DFT results

## C2F4 adsorbed on silanol-terminated α-cristobalite SiO2(101), 4.9 single (non-geminal) silanols per nm², undissociated, 0.61 molecules/nm²
ωB97M-V//r2SCAN+rVV10 results
remark: the same calculation in r2SCAN+rVV10 missed its lab check; at best metastable, as a reacted form is lower in r2SCAN+rVV10
E_slab+ads − E_slab − E_ads,free: -0.33 eV

## AlMe3 adsorbed on bare C54-TiSi2(001), undissociated, 0.64 molecules/nm²
r2SCAN+rVV10 results
remark: not checked against measurements; the thin slab distorts; counts from the monomer, though the vapour can be largely dimers; the surface is metastable, as it has a lower form; a bond of the surface opens
E_slab+ads − E_slab − E_ads,free: -1.95 eV

## Al(CH3)ClF adsorbed on Al-terminated Al3Ta(110)
optB88-vdW//rev-vdW-DF2 results
remark: the same calculation in rev-vdW-DF2 missed its lab check
chemisorption or physisorption energy (negative if bound): -2.05 eV
ΔEf (vs. Al(s), CH4(g), HCl(g), HF(g), H2(g)): -4.12 eV

## Al(CH3)2Cl on Al-terminated θ-CuAl2(001)
RPBE//rev-vdW-DF2 results
remark: the same calculation in rev-vdW-DF2 missed its lab check
chemisorption or physisorption energy (negative if bound): -0.57 eV
formation energy ΔEf with respect to solid aluminum and gaseous CH4, HCl and H2: -0.32 eV

## SiH2/Si(100)-(2×1) with OH and H on opposite ends of each dimer and every OH on the same side of the row, undissociated, 0.85 molecules/nm²
HSE06-D3//r2SCAN+rVV10 results
remark: not checked against measurements; at best metastable, as a reacted form is lower in r2SCAN+rVV10
E_slab+ads − E_slab − E_ads,free: -1.60 eV

## RuCp2 adsorbed on β-Si3N4(0001) with 6.0 F and 6.0 NH per nm², undissociated, 0.67 molecules/nm²
rev-vdW-DF2//r2SCAN+rVV10 results
remark: not checked against measurements
E_slab+ads − E_slab − E_ads,free: -0.41 eV

## HfCp2Cl2 adsorbed on Mo(110), with half a layer of O in threefold hollows (2×1), undissociated, 0.89 molecules/nm²
r2SCAN+rVV10 results
remark: not checked against measurements
E_slab+ads − E_slab − E_ads,free: -1.89 eV

## HCOOH adsorbed on Ru(0001) precovered with 1.9 (Cp) per nm², 1.59 nm² cell
optB88-vdW//rev-vdW-DF2 results
remark: the same calculation in rev-vdW-DF2 missed its lab check on clean surfaces
chemisorption or physisorption energy (negative if bound): -0.79 eV

## MeOH adsorbed on Ir(111), with a quarter layer of O in fcc hollows (2×2), undissociated, 0.98 molecules/nm²
RPBE results
remark: not checked against measurements
E_slab+ads − E_slab − E_ads,free: -0.21 eV

## CH3I adsorbed on Si-terminated tetragonal WSi2(112)
optB88-vdW//rev-vdW-DF2 results
remark: the same calculation in rev-vdW-DF2 missed its lab check
chemisorption or physisorption energy (negative if bound): -0.57 eV
formation energy E_f with respect to gaseous CH4, HI and H2: 0.07 eV

## MoOCl4 on an a-Al2O3 surface with an OH density of 7.2 nm⁻², undissociated, 0.90 molecules/nm²
ωB97M-V//r2SCAN+rVV10 results
remark: not checked against measurements; one small patch, and a learned potential made the glass; the surface is metastable, as it has a lower form
E_slab+ads − E_slab − E_ads,free: -1.65 eV

## atomic F adsorbed on bare Si0.5Ge0.5(100), with buckled dimers (p(2×2)), 0.82/nm² coverage
r2SCAN+rVV10 results
remark: this method missed its lab check; one random arrangement of the alloy
E_slab+ads − E_slab − E_ads,free: -5.49 eV
Ead referenced to 0.5 F2: -4.63 eV